Task: estimate the HSEsol result for Pt on Si's site in alpha-quartz SiO2 (P3221) (in its lowest form at each charge) (remark: the spin is unsure; the supercell may bias an open shell's anisotropy; not checked against measurements).
Answer: lowest principal value of the elastic dipole (positive if it expands the crystal) (charge +1, Fermi level at the valence band top) -6.8 eV, middle principal value of the elastic dipole (positive if it expands the crystal) (charge +1, Fermi level at the valence band top) 0.5 eV and highest principal value of the elastic dipole (positive if it expands the crystal) (charge +1, Fermi level at the valence band top) 6.7 eV